GaBN2 (space group P-4m2) (+1% uniaxial strain along [110]) was studied in hybrid DFT (HSE06), where its volume equals 8.4 Å³ per atom. Within SevenNet-0 (machine-learned potential), SrCaCu2F8 (space group I422, No. 97) is found to have a volume of 13.9 Å³ per atom.